Calculated properties

| Crystal | Space group | Method | Cell parameter a [Å] | Unit-cell parameter c [Å] |
|---|---|---|---|---|
| DyFe4Cd2 | I4/mcm, No. 140 | DFT-PBE | 7.447 | 8.893 |